crystal & symmetry & system & method & remark & result & measured \\
\hline
tetragonal HfTiMoAu & P4mm & - & DFT-r2SCAN & - & energy of formation -0.37 eV per atom & - \\
chalcopyrite MgSiP2 & I-42d & - & DFT-r2SCAN & - & computed band gap 1.62 eV & band gap = 2.03 eV (chalcopyrite, 298 K, pseudodirect, E perpendicular to c, photoconductivity) \\
rhombohedral Al$_4$PAs$_2$Sb & R3m & - & DFT (LDA) & - & volume 23.3 Å³ per atom & - \\
orthorhombic Al$_3$GaN$_2$As$_2$ & Amm2 & - & PET-OMAD-S (machine-learned potential) & - & energy of formation -0.50 eV per atom & - \\
trigonal InGa$_3$P$_3$Sb & P3m1 & +1.6% equibiaxial strain in (11$\bar{2}$0) & DFT-PBEsol & without LO-TO splitting & top optical phonon 348 cm⁻¹ & - \\
hexagonal Ba$_3$B$_2$Sn$_3$O$_{12}$ & P$\bar{6}$2m & using the Ba$_3$B$_2$Ti$_3$O$_{12}$ cell parameters & DFT-r2SCAN & - & static permittivity 12.1 & - \\
tetragonal ordered Zn$_{0.5}$Mg$_{0.5}$S & P4/mmm & - & DFT-PBEsol & - & volume 16.6 Å³ per atom & - \\
tetragonal TaHfSi$_2$P$_2$ & P4mm & - & PET-OMAD-S (machine-learned potential) & - & bulk modulus 155 GPa & - \\